formula & space group & case & theory & remark & result \\
\hline
cubic AlSb & - & sulfur substitutional on antimony, charge +1, no free-carrier scattering, 1e20 defects/cm³ & r²SCAN + T-matrix and Boltzmann transport & this method missed its lab check on dopants that give free carriers & κL (300 K, defect mass perturbation only) 34.0 W/m·K \\
CoSi2 & Fm-3m, No. 225 & copper at an interstitial site & PBEsol on r²SCAN geometries & not checked against measurements; it pushes an atom of Co off its site & heat of solution of Cu from bulk copper 0.47 eV \\
Ge(100)-(2×1) with mixed SH/H termination, one SH and one H on every dimer, all SH on a common side of the row & - & etch step (*Ge)2(*GeH)Ge(SH) + H2O(g) → (*Ge)2(*GeH)Ge(OH) + H2S(g) (H2O replacing SH), at a site where one Ge atom starts bonded to S at 2.26, Ge at 2.45, Ge at 2.46, Ge at 2.50 Å, 1.28 nm² cell & r²SCAN+rVV10 & - & r(Ge-O) at the TS, bond formed 2.08 Å; r(S-H) at the TS, bond formed 2.10 Å; r(O-H) at the TS, bond broken 1.00 Å; r(Ge-S) at the TS, bond broken 2.86 Å; lower limit of the imaginary vibrational frequency at the transition state 155 cm⁻¹ \\
diffusion of the B interstitial or interstitialcy along the Σ5 (310)[001] symmetric tilt grain boundary in diamond-cubic Si & - & charge 0 & DFT (r2SCAN) & not checked against measurements & energy barrier to migration along [001] 0.77 eV; energy barrier to migration along [1-30] 0.92 eV \\